At the HSE06 on r²SCAN geometries level, an O atom (bonded to 4 In; 3.06 Å from the defect) at interstitial H (charge -1; as a hydroxyl; nearest metals In at 2.4 Å, In at 2.7 Å, In at 2.7 Å, In at 3.3 Å and In at 3.4 Å) in amorphous In-Zn oxide (In:Zn = 2:1) (remark: such values missed their lab check; a learned potential made the glass; it may ionize in a larger cell; metals trap two of the electrons, and in HSE06 such forms are almost never as stable as charge +1) shows a quadrupole coupling C_Q of ¹⁷O of 0.70 MHz.
According to r²SCAN ΔSCF on r²SCAN+rVV10 geometries, a Sn atom (bonded to 4 N, and to 3 W of the surface) of intact adsorbed Sn(NMe2)4 on pristine W(110) (coverage 0.88 per nm²) (remark: not checked against measurements; at best metastable, as a reacted form is lower) has a core-level Sn 3d5/2 binding-energy shift (relative to Sn bonded to 4 N in gaseous Sn(NMe2)4, after adding the adsorbate-free surface's work function) of -1.07 eV, an initial-state part of the Sn 3d5/2 shift (relative to Sn bonded to 4 N in gaseous Sn(NMe2)4, after adding the adsorbate-free surface's work function) of 1.16 eV and a final-state (screening) part of the Sn 3d5/2 shift (relative to Sn bonded to 4 N in gaseous Sn(NMe2)4, after adding the adsorbate-free surface's work function) of -2.23 eV.
At the transition-state theory on r²SCAN+rVV10 with PBEsol's prefactor level, a single Rh atom adsorbed at an A-type, square-microfaceted step of Pt(111) (remark: this method missed its lab check on barriers; functionals disagree on its spin; the slab's magnetism may be an artefact) shows a rate per path of hopping on the terrace (25 °C) of 1.9e+09 s⁻¹, a rate per path of hopping on the terrace (100 °C) of 8.1e+09 s⁻¹, a rate per path of hopping on the terrace (250 °C) of 4.2e+10 s⁻¹ and a rate per path of hopping on the terrace (400 °C) of 1e+11 s⁻¹.
According to ωB97M-V/SMD//B3LYP-D4, the hydrolysis of the Si–H bond of the silicon cluster model Si(SiH₃)₃-H in water (6 further explicit waters, in pure water, direct path with no adduct) (remark: this method missed its lab check) has a gas-phase electronic part of the Gibbs energy barrier at 25 °C of 141.1 kJ/mol, a continuum solvation part of the Gibbs energy barrier at 25 °C of -39.6 kJ/mol, a zero-point part of the Gibbs energy barrier at 25 °C of -9.0 kJ/mol, a thermal enthalpy part of the Gibbs energy barrier at 25 °C of -1.1 kJ/mol and an entropic (-TΔS) part of the Gibbs energy barrier at 25 °C of 50.3 kJ/mol.
According to r²SCAN with HSE06 band edges, interstitial K in MgZn3Se4 in P-43m (an ordered alloy) (remark: a lower state may be missing; the carriers may be the host's own; a further charge may be stable) has an only stable charge of 1 e.
At the DFT (LDA) level, Li/Ti co-substituted wurtzite AlN with cation-site fractions of 8.33% Li and 16.7% Ti (stress-free, one quasi-random Al36Ti8Li4N48 cell, uniform polarization reversal through the layered hexagonal structure) (remark: the same calculation in r2SCAN+rVV10 missed its lab check; real films switch at far lower fields) shows an intrinsic coercive field from the path's steepest slope (forward) of 9.6 MV/cm and an intrinsic coercive field from the path's steepest slope (backward) of 11.2 MV/cm.
At the DFT (r2SCAN) level, an O atom (bonded to 3 In and 1 Ga; 2.95 Å from the defect) at interstitial H (charge +1; as a hydroxyl; nearest metals Ga at 2.2 Å, In at 2.6 Å, In at 2.6 Å, In at 2.7 Å and In at 2.7 Å) in amorphous ternary oxide containing indium and gallium in a mole ratio of 3 to 1 (remark: not checked against measurements; a learned potential made the glass; without the cell's charged background, about 0.2 eV higher per unit of positive charge; with the core hole its sign may differ) shows an initial-state O 1s binding-energy shift (relative to its element's mean in the defect-free film) of 0.16 eV and an initial-state O 1s binding-energy shift (relative to the same atom without the defect) of 0.20 eV.
At the r²SCAN+rVV10 level, SiH3(NiPr2) adsorbed on a free monolayer of h-BN (coverage 0.74 per nm², intact) shows a deformation energy of the surface of 0.00 eV, a deformation energy of the adsorbate of 0.01 eV, an interaction energy of the deformed adsorbate and surface of -0.53 eV and a nonlocal dispersion term of the adsorption energy of -0.36 eV.
At the DFT (r2SCAN) level, an O atom (bonded to 1 Ga and 3 Zn; 3.54 Å from the defect) at interstitial H (charge +1; as a hydroxyl; nearest metals Zn at 2.3 Å, Zn at 2.4 Å, Ga at 2.5 Å, Zn at 2.8 Å and Zn at 3.0 Å) in amorphous ternary oxide containing gallium and zinc in a mole ratio of 1 to 2 (remark: not checked against measurements; a learned potential made the glass; without the cell's charged background, about 0.2 eV higher per unit of positive charge; with the core hole its sign may differ) shows an initial-state O 1s binding-energy shift (relative to its element's mean in the defect-free film) of 0.36 eV and an initial-state O 1s binding-energy shift (relative to the same atom without the defect) of 0.06 eV.
At the hybrid DFT (HSE06) level, AlN (wurtzite, overall cation-site occupancy: Mg 25%, Hf 25%, adjacent basal planes filled with dopants in turn) (stress-free, Al24Mg12Hf12N48 cell) shows a static permittivity perpendicular to c (at fixed strain) of 9.29 and a static permittivity along c (at fixed strain) of 10.33.
At the DFT (PBEsol) level, copper atoms randomly occupying tungsten lattice sites in WC (tungsten carbide) in P6̄m2 (2.9 per 100 lattice sites, or 6% of the W sites) shows a typical distance from Cu to the nearest Cu of 5.17 Å, a typical distance from Cu to the nearest W of 2.75 Å, a typical distance from Cu to the nearest C of 2.22 Å, a typical distance from W to the nearest W of 2.82 Å, a typical distance from W to the nearest C of 2.14 Å and a typical distance from C to the nearest C of 2.78 Å.
According to DFT (PBEsol), an isolated Cu adatom on Au(111) under 3% biaxial tensile strain (remark: the same calculation in r2SCAN+rVV10 missed its lab check on metal adatoms) has an adsorption energy from the free atom (negative if bound) of -3.129 eV.
According to transition-state theory on RPBE with PBEsol's prefactor, a single Al adatom on Rh(111) under 3% of biaxial compression (remark: not checked against measurements; only a scale, as the barrier is under 3 kT) has a rate per path of hopping in the easiest direction (400 °C) of 2.9e+11 s⁻¹.
According to r²SCAN+rVV10 on rescaled r²SCAN geometries, chlorine trapped by the molybdenum vacancy in MoN (molybdenum mononitride) in Pnma (Cl next to 5 Mo and 6 N, host N displaced off the lattice sites) (remark: not checked against measurements; the small cell strains the interstitial, raising its energy) has a binding energy of interstitial Cl to the vacancy (positive if they attract, without zero-point energy) of 2.17 eV and a binding energy of interstitial Cl to the vacancy (positive if they attract, with zero-point energy from r2SCAN) of 2.17 eV.
At the harmonic transition-state theory on rev-vdW-DF2 level, the surface reaction cyclo[C(CH₂CH₃)CH₂CH₂CH₂CH](ads) → cyclo[C(CH₂CH₃)CH₂CH₂CHCH](ads) + H(ads) on Ir(100) (remark: this method missed its lab check on barriers) shows a log10 of the forward rate constant in s⁻¹ (200 °C) of 10.0, a log10 of the forward rate constant in s⁻¹ (300 °C) of 10.5, a log10 of the forward rate constant in s⁻¹ (400 °C) of 10.9, a log10 of the backward rate constant in s⁻¹ (300 °C, per site at unit coverages) of 5.4 and a log10 of the reaction probability per collision from the gas (300 °C) of 0.0.
According to DD-PBE0 on HSE06 geometries, N on O's site next to S on O's site in beta-Ga2O3 in C2/m (charge 0, spin 1/2, on the O site with 3 Ga at a mean 1.91 Å and the O site with 3 Ga at a mean 1.87 Å, about C1 symmetry, nucleus: S with 3 Ga at 2.19 to 2.28 Å, part of the defect, 3.21 Å from the atom with the most spin) (remark: this charge is never the stable one) has a net spin on the atom (in its Voronoi cell) of 0.022 electrons.
At the B3LYP-D4/C-PCM level, the reaction SiH(SiH₃)₂-SiH₃ + HF₂⁻ (Si-Si cleavage, aqueous, Si cluster model) (no further explicit waters, etchant at 1 mol/L, direct path with no adduct) (remark: this method missed its lab check; B3LYP-D4 and ωB97M-V disagree, so the saddle may be misplaced; a lower path may exist; with so few waters the barrier may be far off) shows a Gibbs energy rise at 25 °C (between the two points that set ωB97M-V's barrier) of 114.4 kJ/mol.
At the DFT (r2SCAN) level, AlP:Mg (F-43m, N_Mg = 7.6×10²⁰ cm⁻³, 3.12% of Al sites) (periodic array of neutral dopants, at the undoped r2SCAN lattice, no spin-orbit coupling) (remark: not checked against measurements) shows a shift of the valence band edge on doping (aligned at the host's cores) of 0.086 eV, a spectral weight kept by the valence band edge of 90 %, a share of the valence band edge on Mg of 0.9 %, a shift of the conduction band edge on doping (aligned at the host's cores) of 0.051 eV, a spectral weight kept by the conduction band edge of 99 % and a share of the conduction band edge on Mg of 0.5 %.
At the non-spin-polarized r²SCAN+rVV10//rev-vdW-DF2 level, the reaction Si3H8* + F* → SiH3SiH2SiH2* + HF* on C49-TiSi2(021) (remark: the same calculation in rev-vdW-DF2 missed its lab check; these minima needn't be the lowest) shows a forward barrier from the local minimum just before the transition state of 1.207 eV and a reverse barrier from the local minimum just after the transition state of 1.661 eV.
According to hybrid DFT (HSE06), the Rh_{Hf} defect in HfZrO₄ (HZO) in Pc (polar orthorhombic phase, Hf and Zr in alternate (001) planes, charge -2, spin 1/2, about C1 symmetry, nucleus: O with 2 Zr at 2.05 to 2.17 Å and 1 Hf at 2.09 Å, 2.64 Å from the atom with the most spin) has an isotropic ¹⁷O hyperfine coupling a of -21.3 MHz, an axial ¹⁷O hyperfine coupling b (A∥ = a + 2b) of -4.27 MHz, a net spin on the atom (in its Voronoi cell) of 0.031 electrons, a net s spin on the atom (in its PAW sphere) of 0.002 electrons and a net p spin on the atom (in its PAW sphere) of 0.019 electrons.
According to r²SCAN+rVV10//rev-vdW-DF2, gaseous Cd2Br4 in the saturated vapor over solid CdBr2 (layered structure, space group R-3m, 1 formula unit per primitive cell) (remark: the same calculation in rev-vdW-DF2 missed its lab check on differences between like compounds; melting and decomposition are ignored; the volume may be wrong, to judge by measurements) has a mole fraction (at the temperature where the vapor pressure is 1 Torr) of 0.0065.
At the RPBE//r²SCAN+rVV10 level, the reaction 1/2 Cl2(g) → Cl(surface) on rearranged, otherwise bare β-Si₃N₄(0001) slab with Cl adatoms at an areal density of 4.0 nm⁻² (1.50 nm² cell) (remark: not checked against measurements; a rebuilt layer, which a real surface needn't reach; its edge-sharing tetrahedra may be unusually reactive) shows a mean reaction energy (from zero up to this coverage) of -1.92 eV and a mean reaction energy (from 2.7 per nm² up to this coverage) of -2.37 eV.
According to RPBE//rev-vdW-DF2, the reaction CH3OH* → CH3O* + H* on Al/Ru-terminated RuAl(110) (remark: not checked against measurements) has a reaction energy (each species adsorbed separately) of -0.68 eV.
According to r²SCAN+rVV10, Ca-doped wurtzite ZnS with Ca on 8.33% of cation sites (stress-free, one quasi-random Zn44Ca4S48 cell) (remark: not checked against measurements) has a lattice constant a of 3.856 Å and a lattice constant c of 6.249 Å.
According to ωB97M-V//r²SCAN+rVV10, the reaction O-H* + (O)2BCl* → (O)3B* + HCl (later ligand exchange; following O-H* + BCl3 → O-BCl2* + HCl and then O-H* + O-BCl2* → (O)2BCl* + HCl; the grafted B is bonded to two O and one OH of the surface) on (0001)-oriented α-Al₂O₃ with a hydroxylated surface, 15.3 bridge-bonded OH per nm² (1.37 nm² cell) (remark: r2SCAN+rVV10 missed its lab check on barriers) has an activation barrier of 0.25 eV, a reverse barrier (from the adsorbed products) of 0.36 eV and an overall barrier (largest rise from any state to a later one, desorption included) of 0.44 eV.
According to DFT (r2SCAN), Sn on Hf's site next to Sn on Hf's site in monoclinic HfO2 in P21/c (charge -2, atom: O with 2 Sn at 1.98 to 2.17 Å and 1 Hf at 2.06 Å, 2.0 Å from the defect) has a Bader charge of O (ground state) of -1.30 e and a change in the Bader charge of O (from the perfect crystal) of -0.01 e.
At the HSE06-D3(BJ)//r²SCAN+rVV10 level, the reaction Zr* + 4 F* + 2 CO(g) → ZrF4(CO)2(g) at the added Zr atom (originally bonded to 6 F) on β-ZrF4(100) with one added ZrF4 unit (1.54 nm² cell) (remark: not checked against measurements) shows an overall reaction energy per atom removed of 1.11 eV.
According to ωB97M-V/C-PCM//B3LYP-D4, the aqueous cleavage of the Si-O bond of Si(OSiH3)2(OH)-OH (a cluster model of SiO2) by H2PO4⁻ (3 further explicit waters, etchant at 1 mol/L, associative path) (remark: this method missed its lab check) has a Gibbs energy of the reactant complex relative to the separated reactants (25 °C) of 1.3 kJ/mol, a Gibbs energy of the first transition state relative to the separated reactants (Si-O forms, 25 °C) of 27.5 kJ/mol, a Gibbs energy of the first intermediate relative to the separated reactants (adduct, 25 °C) of 26.1 kJ/mol, a Gibbs energy of the second transition state relative to the separated reactants (H transfer, 25 °C) of 43.1 kJ/mol, a Gibbs energy of the second intermediate relative to the separated reactants (adduct, 25 °C) of 39.8 kJ/mol and a Gibbs energy of the third transition state relative to the separated reactants (Si-O breaks, 25 °C) of 40.9 kJ/mol.
At the DFT (r2SCAN) level, an extra Mo atom in hydrogenated amorphous silicon carbonitride (SiCN:H) with 21% H (charge +4, Fermi level at mid-gap, mean over cells' lowest sites) (remark: not checked against measurements; the glass is a bond-switching model; the guest binds to a flaw of the glass in some cells; the glass settled further in some cells) shows a solution energy (against bulk Mo) of 7.10 eV and a solution energy (against a free Mo atom) of 1.48 eV.
According to RPBE on r²SCAN geometries, N-vacancy-assisted migration of N-site Zn in TiTaN₂ in I4₁/amd (an ordered alloy) (remark: not checked against measurements; activation energies built on it missed their lab check) has a migration barrier (along [010]) of 2.48 eV, a upper bound on the migration barrier (in all three dimensions) of 2.49 eV and a top of the highest hop in which the guest moves (above the lowest guest-vacancy pair) of 1.67 eV.
At the RPBE//r²SCAN+rVV10 level, the reaction Al* + F* + HCOOH(g) → Al(HCOO)* + HF(g) at a top Al atom (originally bonded to 6 F) on 6-coordinate surface site on α-AlF₃(011̄2) (1.92 nm² cell) (remark: not checked against measurements) shows a reaction energy of the ligand's uptake of -0.48 eV.
According to r²SCAN+rVV10//rev-vdW-DF2, the reaction CH₃CHCH₂* → CH₂CHCH₂* + H* on Si-terminated PtSi(011) (axes b < a < c) precovered with 15.8 Si per nm² (1.58 nm² cell) (remark: the same calculation in rev-vdW-DF2 missed its lab check on clean surfaces' barriers; the barrier may be too high, as the path starts above the reactants' lowest state; the surface itself rearranges; the search may have missed a lower arrangement of the layer) has an energy of the transition state relative to the gas-phase reactant of 0.09 eV.